Simulation summary

According to PBEsol, BaSrHf2O6 in P4/mmm (-1% uniaxial strain along [110]) has an electron band mass of 0.45 mₑ.
At the r2SCAN level, the scandium tin niobium oxide ScSn$_{2}$NbO$_{6}$ in P4/mmm (remark: doubtful) shows an electron band mass of 0.46 mₑ.
According to LAK, the calcium bismuth hydride Ca$_{2}$BiH in P-6m2 (at a pressure of 6 GPa) has an electron band mass of 1.08 mₑ.
According to LDA, SnS2 in Fd-3m (+2.25% biaxial strain in the (001) plane) has an electron band mass of 0.45 mₑ.
According to revPBE+D3(BJ), CdPbI4 in P3m1, No. 156 has an electron band mass of 0.50 mₑ.
At the revPBE level, ordered In$_{0.5}$Ga$_{0.5}$N in P3m1 (ε_[0001] = +1%, uniaxial) (remark: doubtful: the gap is so narrow that the bands may be inverted) shows an electron band mass of 0.05 mₑ.
At the LDA level, the lead zirconium titanium oxide Pb$_{2}$ZrTiO$_{6}$ in Pmm2 (remark: doubtful) shows an electron band mass of 0.86 mₑ.
According to GFN1-xTB (tight binding), 21R-SiC in R3m (+2.4% (0001) biaxial strain) has an electron band mass of 0.58 mₑ. In the lab, unstrained SiC (α, P63mc) shows an electron mass of 0.6 m_e (averaged effective mass).
At the PBE level, the strontium titanium tin oxide Sr$_{2}$TiSnO$_{6}$ in I4/m shows an electron band mass of 0.58 mₑ.
At the rev-vdW-DF2 level, ScGe2SbTe5 in P3m1 (-1% biaxial strain in the (0001) plane) (remark: doubtful) shows an electron band mass of 0.46 mₑ.
At the TPSS level, Ti$_{2}$SnGeO$_{8}$ in Cmm2 shows an electron band mass of 1.45 mₑ.
According to WC, the scandium indium nitride Sc$_{5}$InN$_{6}$ in P2/m has an electron band mass of 0.25 mₑ.
At the PBE level, Al$_{5}$Sb$_{3}$Bi$_{2}$ in R3m shows an electron band mass of 0.03 mₑ.
According to optB86b-vdW, Ca2ZnO3 in P-6m2 has an electron band mass of 0.34 mₑ.
At the PBE+D3 level, BiPO$_{4}$ in Cmcm shows an electron band mass of 0.56 mₑ.
According to revPBE+D3(BJ), ordered Sn$_{0.5}$Si$_{0.5}$O$_{2}$ in P2 has an electron band mass of 0.49 mₑ.
At the PBEsol level, SnSeS in Imma (remark: doubtful: the gap is so narrow that the bands may be inverted) shows an electron band mass of 0.36 mₑ.
At the mBJ level, the cadmium magnesium oxide Cd$_{3}$Mg$_{4}$O$_{7}$ in Imm2 (ε_[010] = -1%, uniaxial) shows an electron band mass of 0.40 mₑ.
According to r2SCAN, scheelite-type AgTcO$_{4}$ in I4$_{1}$/a (ε_[001] = +2%, uniaxial) (remark: doubtful) has an electron band mass of 1.37 mₑ.
At the PBE level, aragonite-type PbCO$_{3}$ (+1% (001) biaxial strain) shows an electron band mass of 0.69 mₑ.
According to SCAN, the indium aluminum zinc oxide InAlZnO$_{4}$ in R3m has an electron band mass of 0.28 mₑ.
At the r2SCAN level, ZrSi$_{3}$O$_{8}$ in Fmm2 (+3% (100) biaxial strain) shows an electron band mass of 0.88 mₑ.
At the PBE+D3(BJ) level, PAsO$_{4}$ in Pnma (-1.6% (001) biaxial strain) shows an electron band mass of 1.17 mₑ.
According to vdW-DF2, Si$_{2}$GeO$_{6}$ in C2 (-1% (001) biaxial strain) has an electron band mass of 0.57 mₑ.
According to PBE, the scandium gallium aluminum oxide ScGa$_{2}$AlO$_{6}$ in P-6m2 has an electron band mass of 0.28 mₑ.
At the WC level, ordered Sc$_{0.8}$In$_{0.2}$N in R-3m (+2% (0001) biaxial strain, out-of-plane dimension fixed) shows an electron band mass of 0.38 mₑ.
At the LDA level, NaTaSO2 in P4/mmm (+2% biaxial strain in the (110) plane) shows an electron band mass of 0.28 mₑ.
At the r2SCAN level, Ba2ZrTiO6 in Fm-3m (at 7.5 GPa) shows an electron band mass of 0.63 mₑ.
At the PBEsol level, the sodium lanthanum tin oxide NaLaSn$_{2}$O$_{6}$ in P4/mmm shows an electron band mass of 0.22 mₑ.
At the vdW-DF2 level, ordered GeS$_{0.25}$Se$_{0.75}$ in Pm shows an electron band mass of 0.28 mₑ.
At the r2SCAN level, beta-CrPO$_{4}$ (-3% (001) biaxial strain) (remark: not the ground state) shows an electron band mass of 1.51 mₑ.
According to r2SCAN, ordered Sc$_{0.75}$In$_{0.25}$N in C2/m (+2.25% (001) biaxial strain) has an electron band mass of 0.53 mₑ.